MACE-MPA-0 (machine-learned potential) predicts that CoPdAg2In [P3m1] (+0.8% biaxial strain in the (0001) plane) has a mean atomic volume of 18.8 Å³ per atom.

r²SCAN predicts that In2Al5P3As4 [R3m] has an ε_s of 10.7.

GGA-PBEsol predicts that Fr2WOCl5 [I4mm] (at 4 GPa) (remark: without LO-TO splitting) has a maximum zone-center phonon frequency (no LO-TO splitting) of 939 cm^-1.

GGA-PBEsol gives Ba2Au3Ge [Pmm2] a density of states within about 0.2 eV of the Fermi energy of 0.552 states/eV per atom, a G_H of 18.51 GPa, a modulus of elasticity (Hill average) of 49.67 GPa, a ν (Hill average) of 0.342, a longitudinal wave velocity of the polycrystalline aggregate of 2.826 km s⁻¹ and a v_t (polycrystal) of 1.386 km s⁻¹.